Calculated properties

monoclinic Zn2IrLa2 (#12) was studied in r2SCAN, where its elastic tensor component C11 equals 76.0 GPa, its elastic tensor component C12 equals 54.4 GPa, its elastic tensor component C13 equals 41.1 GPa, its elastic tensor component C22 equals 94.2 GPa, its elastic tensor component C23 equals 55.9 GPa and its elastic tensor component C33 equals 98.2 GPa.

InGaS3 (P61) was studied in r2SCAN, where its elastic tensor component C11 equals 51.1 GPa, its elastic tensor component C12 equals 22.2 GPa, its elastic tensor component C13 equals 19.6 GPa, its elastic tensor component C33 equals 66.3 GPa and its elastic tensor component C44 equals 23.1 GPa.

monoclinic BeGeAsP (#9) was studied in r2SCAN, where its elastic tensor component C11 equals 178 GPa, its elastic tensor component C12 equals 21.6 GPa, its elastic tensor component C13 equals 51.0 GPa, its elastic tensor component C22 equals 178 GPa, its elastic tensor component C23 equals 50.9 GPa and its elastic tensor component C33 equals 151 GPa.

Within r2SCAN, orthorhombic Sn5Y2 (#59) is found to have an elastic tensor component C44 of 35.7 GPa, an elastic tensor component C55 of 39.7 GPa and an elastic tensor component C66 of 61.7 GPa.

rhombohedral VTe2 (vanadium(IV) telluride) (#160) was studied in r2SCAN+rVV10, where its elastic tensor component C11 equals 91.2 GPa, its elastic tensor component C12 equals 30.5 GPa, its elastic tensor component C13 equals 21.1 GPa, its elastic tensor component C33 equals 27.3 GPa, its elastic tensor component C44 equals 12.9 GPa and its elastic tensor component C14 equals 2.7 GPa.

Within r2SCAN, tetragonal ZnAg4Sc5 (#123) is found to have an elastic tensor component C11 of 118 GPa, an elastic tensor component C12 of 72.1 GPa, an elastic tensor component C13 of 73.1 GPa, an elastic tensor component C33 of 117 GPa, an elastic tensor component C44 of 52.9 GPa and an elastic tensor component C66 of 52.3 GPa.

Within r2SCAN, monoclinic Ag4SF4 (#12) is found to have an elastic tensor component C11 of 69.0 GPa, an elastic tensor component C12 of 60.2 GPa, an elastic tensor component C13 of 54.8 GPa, an elastic tensor component C22 of 81.9 GPa, an elastic tensor component C23 of 41.4 GPa and an elastic tensor component C33 of 107 GPa.

Within r2SCAN+U, sarcopside-type Co3(PO4)2 (P21/c) is found to have an elastic tensor component C11 of 169 GPa, an elastic tensor component C12 of 62.9 GPa, an elastic tensor component C13 of 78.8 GPa, an elastic tensor component C22 of 207 GPa, an elastic tensor component C23 of 78.3 GPa and an elastic tensor component C33 of 154 GPa.

monoclinic C4H3KN2O2S (#13) was studied in r2SCAN+rVV10, where its elastic tensor component C44 equals 10.1 GPa, its elastic tensor component C55 equals 13.6 GPa, its elastic tensor component C66 equals 8.6 GPa, its elastic tensor component C15 equals -6.2 GPa, its elastic tensor component C25 equals 3.5 GPa and its elastic tensor component C35 equals -5.7 GPa.

Within r2SCAN, SrCuCrS3 (Cmcm) is found to have an elastic tensor component C44 of 25.0 GPa, an elastic tensor component C55 of 37.8 GPa and an elastic tensor component C66 of 55.2 GPa.

Within r2SCAN, orthorhombic RhMo3Ti4 (#47) is found to have an elastic tensor component C44 of 76.6 GPa, an elastic tensor component C55 of 31.6 GPa and an elastic tensor component C66 of 22.2 GPa.

BaTb2S4 (Pnma) was studied in r2SCAN+rVV10, where its elastic tensor component C44 equals 42.5 GPa, its elastic tensor component C55 equals 28.9 GPa and its elastic tensor component C66 equals 36.0 GPa.

Within r2SCAN, MnPt2O6 (P-31m) is found to have an elastic tensor component C11 of 436 GPa, an elastic tensor component C12 of 167 GPa, an elastic tensor component C13 of 169 GPa, an elastic tensor component C33 of 235 GPa, an elastic tensor component C44 of 164 GPa and an elastic tensor component C15 of -49.2 GPa.

Within r2SCAN, tetragonal Co2ZrP2 (#139) is found to have an elastic tensor component C11 of 366 GPa, an elastic tensor component C12 of 96.3 GPa, an elastic tensor component C13 of 143 GPa, an elastic tensor component C33 of 354 GPa, an elastic tensor component C44 of 115 GPa and an elastic tensor component C66 of 123 GPa.

orthorhombic CoEu2BaO5 (#71) was studied in r2SCAN+U, where its elastic tensor component C44 equals 30.2 GPa, its elastic tensor component C55 equals 82.0 GPa and its elastic tensor component C66 equals 41.0 GPa.

Within r2SCAN+rVV10, C20H34N6NiO4 (P-1) is found to have an elastic tensor component C44 of 8.9 GPa, an elastic tensor component C55 of 15.3 GPa, an elastic tensor component C66 of 9.0 GPa, an elastic tensor component C14 of -1.4 GPa, an elastic tensor component C15 of 1.9 GPa and an elastic tensor component C16 of -1.3 GPa.